crystal & symmetry & case & method & remark & result & measured \\
\hline
clean NiAl(110) & - & C atom (bonded to H, O and 2 C) of intact adsorbed AlMe2(OiPr), coverage 1.08 per nm² & r2SCAN on r2SCAN+rVV10 geometries & - & Bader charge of C (ground state) 0.44 e; Bader charge of C (with the core hole, counting its charge) -0.61 e; adsorbate's gain of Bader electrons with the core hole (which overstates the charge transfer) 0.42 & - \\
greenockite (cadmium sulphide) & - & As_{S} defect & DD-RSH-CAM & this method missed its lab check on levels & emission width at 300 K (electron capture at charge 0) 0.39 eV & - \\
InGaZnO4 (amorphous, quench rate = 3 K/ps) & - & O atom (bonded to 1 In and 2 Ga; 2.91 Å from the defect) at interstitial H (charge -1; as a hydroxyl; nearest metals Ga at 2.3 Å, Ga at 2.5 Å, In at 2.7 Å, In at 2.9 Å and Ga at 2.9 Å) & DFT-r2SCAN & not checked against measurements; a learned potential made the glass; it may ionize in a larger cell; metals trap two of the electrons, and in HSE06 such forms are almost never as stable as charge +1; includes a lasting rearrangement of the glass; without the cell's charged background, about 0.2 eV higher per unit of positive charge; with the core hole its sign may differ & initial-state O 1s binding-energy shift (relative to its element's mean in the defect-free film) 0.57 eV; initial-state O 1s binding-energy shift (relative to the same atom without the defect) -0.02 eV & - \\
Al substituting for Ru at the Σ9 (221)[1-10] symmetric tilt grain boundary in CsCl-type RuAl & - & substituting on the most open Ru site, one antisite atom per 0.80 nm² & DFT-r2SCAN & not checked against measurements & segregation energy from a substitutional site in bulk RuAl (negative if bound) 0.33 eV & - \\
alpha-quartz silica & - & F_{O} defect & r2SCAN with HSE06 band edges & such peaks were too low in GaN; this method missed its lab check on levels & emission peak if radiative (hole capture at charge -1) 2.27 eV & - \\
non-crystalline HfO2 with 6.7 F atoms per square nanometre & - & reaction Hf(Me2amd)2* + F* + H(Me2amd)(g) → Hf(Me2amd)3* + HF(g) (Me2amd = N,N'-dimethylacetamidinate) at a top Hf atom (originally bonded to 5 F and 1 O), 1.19 nm² cell & HSE06-D3(BJ)//r2SCAN+rVV10 & not checked against measurements; a state may be metastable; crowded by its periodic images; one patch of a glass that a learned potential made; the surface is metastable, as it has a lower form & reaction energy of the ligand's uptake 0.04 eV & - \\
cubic gallium phosphide & - & O_{i} defect, neutral & PBEsol (partly with r2SCAN force constants) + T-matrix and Boltzmann transport & the same calculation in r2SCAN missed its lab check; rough, as an atom is too loosely held to be harmonic & threshold defect concentration (lowering the lattice thermal conductivity at 300 K by 10%) 7.6e+18 cm⁻³; threshold defect concentration (lowering the lattice thermal conductivity at 300 K by 50%) 1.2e+20 cm⁻³ & - \\
an O vacancy in amorphous In-Ga oxide (In:Ga = 1:1) & - & 180-atom sample no. 8 & HSE06 (relaxed in HSE06) & a learned potential made the glass; not checked against measurements; the RPA puts such levels lower in energy; corrected for the glass's own relaxation & transition level below conduction band (+2/0, between each charge's most stable site) -0.28 eV & - \\
amorphous indium zinc oxide with an atomic In:Zn ratio of 1:3 & - & O atom (bonded to 2 In and 2 Zn at 1.89 to 2.26 Å), defect-free, quenched sample 3 & DFT-r2SCAN & such values missed their lab check; a learned potential made the glass & quadrupole coupling C_Q of ¹⁷O 2.25 MHz; field-gradient asymmetry η 0.30 & - \\
the reaction Mo((CH3)3CN)2(N(CH3)2)2* → Mo((CH3)3CN)(N(CH3)2)2* + (CH3)3CN* on Mo/N-terminated β-Mo2N(001) & - & - & harmonic transition-state theory on r2SCAN+rVV10//rev-vdW-DF2 & the same calculation in rev-vdW-DF2 missed its lab check on barriers; the program warned about an electronic state & log10 of the forward rate constant in s⁻¹ (200 °C) -1.2; log10 of the forward rate constant in s⁻¹ (300 °C) 1.3; log10 of the forward rate constant in s⁻¹ (400 °C) 3.1; log10 of the backward rate constant in s⁻¹ (300 °C, per site at unit coverages) -0.9; log10 of the reaction probability per collision from the gas (300 °C) 0.0 & - \\
gas-phase dissociative ionization e⁻ + NiCp(OH) → NiCp⁺ + OH + 2 e⁻ & - & - & B2GP-PLYP-D3(BJ)//ωB97X-D3(BJ) & not checked against measurements & thermochemical threshold energy at 0 K 10.88 eV & - \\
one lead atom on an unsupported 1H-phase NbS2 monolayer with one sulfur vacancy on the upper side & - & where it lands from below & rev-vdW-DF2 & the same calculation in r2SCAN+rVV10 missed its lab check & height above the sheet's mid-plane -2.64 Å & - \\
cubic rhodium metal & #225 & A step (close-packed, with a square microfacet) on the (111) surface, unreconstructed, one layer high, from the vicinal (557) surface with terraces 13.1 Å wide & DFT-PBEsol & - & lowering of the step energy by relaxation (per period) 67 meV; number of missing neighbours per period (within 3.20 Å, beyond the terraces') 2; step period 2.67 Å; step height 2.18 Å & - \\
HfO2 (polar orthorhombic Pca2₁) doped with Gd on 6.25% of the cation sublattice and charge-balanced by vacancies on 1.56% of O sites & - & (111) film at -3% biaxial strain, one quasi-random Hf30Gd2O63 cell & r2SCAN+rVV10 & - & mean Bader charge of Gd 2.19 e; mean Bader charge of Hf 2.72 e; mean Bader charge of O -1.36 e & - \\
gas-phase dissociation BCl3(PMe3) → BCl2(PMe3) + Cl & - & - & PBE0-D3(BJ)//ωB97X-D3(BJ) & not checked against measurements & bond dissociation energy at 0 K 4.57 eV & - \\
free-standing ZrO2 slab (parent phase: tetragonal P42/nmc, orientation: (110), cation layers: 6) & - & indexed on a 3.6 × 3.6 × 5.2 Å cell, at +1.5% biaxial strain, bare, held to its symmetry & HSE06 on r2SCAN+rVV10 geometries & this method missed its lab check; keeps its phase only while its symmetry is held; the k-mesh can miss a band edge & ionisation energy (from the bulk band edge, mean of both faces) 8.69 eV & - \\
bromellite (beryllium oxide) & - & B_{Be} defect, charge -1, B relaxed off the site, no free-carrier scattering, 1e20 defects/cm³ & r2SCAN + T-matrix and Boltzmann transport & this method missed its lab check on dopants that give free carriers; the defect's scattering is probably a little low & mean phonon-defect scattering rate (3 THz) 7.0 ns⁻¹; mean phonon-defect scattering rate (4 THz) 52 ns⁻¹; mean phonon-defect scattering rate (6 THz) 130 ns⁻¹; mean phonon-defect scattering rate (8 THz) 140 ns⁻¹; mean phonon-defect scattering rate (12 THz) 150 ns⁻¹; mean phonon-defect scattering rate (16 THz) 170 ns⁻¹ & - \\
Si(100)-(2×1), with one OH and one H on each dimer, and every OH on the same side of the row & - & C atom (in C7H6O; bonded to 3 C) of reacted benzaldehyde (inserted into a surface Si-Si bond), coverage 0.85 per nm² & r2SCAN ΔSCF on r2SCAN+rVV10 geometries & not checked against measurements; other products may be lower & core-level C 1s binding-energy shift (relative to C bonded to 3 C in gaseous benzaldehyde) -1.69 eV; initial-state part of the C 1s shift (relative to C bonded to 3 C in gaseous benzaldehyde) -0.19 eV; final-state (screening) part of the C 1s shift (relative to C bonded to 3 C in gaseous benzaldehyde) -1.50 eV & - \\
H3PO4-promoted Si–O bond cleavage by water in the titanium silicate cluster Si(OH)3-OTi(OH)3 in aqueous solution & - & 3 further explicit waters, etchant at 1 mol/L, associative path & PBE0-D3(BJ)/SMD//B3LYP-D4 & this method missed its lab check; in ωB97M-V/SMD it lies below a neighboring minimum, so is no barrier from that side; includes the metal's uptake of water; the metal may hold too few waters; forms with a further bridge, which can be much lower, were left out & Gibbs energy of the first transition state relative to the separated reactants (Si-O forms, 25 °C) 52.4 kJ/mol & - \\
gaseous MoCpBr & - & name: bromo(cyclopentadienyl)molybdenum & binary-encounter-Bethe (BEB) theory on Hartree-Fock orbitals with an ωB97M-V threshold & not checked against measurements; Hartree-Fock's electronic state may differ from DFT's & electron-impact ionization rate coefficient (Maxwellian electrons, kT = 2 eV) 1.1e-15 m³/s; electron-impact ionization rate coefficient (Maxwellian electrons, kT = 3 eV) 6.5e-15 m³/s; electron-impact ionization rate coefficient (Maxwellian electrons, kT = 5 eV) 3.5e-14 m³/s; electron-impact ionization rate coefficient (Maxwellian electrons, kT = 10 eV) 1.6e-13 m³/s & - \\
bare W(110) & - & C atom (bonded to 3 H and C; C-C 1.51 Å) of intact adsorbed acetone, coverage 0.88 per nm² & PBEsol ΔSCF on r2SCAN+rVV10 geometries & its lab check passed, but had no case like this & core-level C 1s binding energy (from the Fermi level, calibrated to one measured line) 284.48 eV & - \\
Zr2Ag & I4/mmm & - & DFT-r2SCAN & - & lattice constant a 3.257 Å; lattice constant c 12.044 Å & a = 3.253 Å (C11b) \\
bare Si(100), with buckled dimers (p(2×2)) versus methylated amorphous SiO2 (a model of SiOCH), with 2.8 Si-CH3 and 1.4 OH per nm² & - & initial uptake of SiCl4 with no inhibitor, precursor at 10 Pa & transition-state theory on optB88-vdW//r2SCAN+rVV10 (no better than guessing on published processes) & r2SCAN+rVV10 missed its lab check on sticking probabilities; first steps on ideal surfaces, not a film's selectivity; one patch of a glass that a learned potential made; the slab may have a lower form; this approach missed its lab check on selectivity; uptake on bare Si may be too low & log10 of the uptake rate on bare Si over that on SiOCH (400 °C) 5.6; log10 of the uptake rate on bare Si over that on SiOCH (500 °C) 5.0; log10 of the uptake rate on bare Si over that on SiOCH (600 °C) 3.7 & - \\
HfO2 (polar orthorhombic Pca2₁) doped with Mg on 3.12% of the cation sublattice and charge-balanced by vacancies on 1.56% of O sites & - & (111) film at 0% biaxial strain, one quasi-random Hf31MgO63 cell, uniform polarization reversal with oxygen crossing the cation planes, through Pbcm & HSE06 on r2SCAN+rVV10 geometries & - & calculated band gap (at the transition state) 5.09 eV & - \\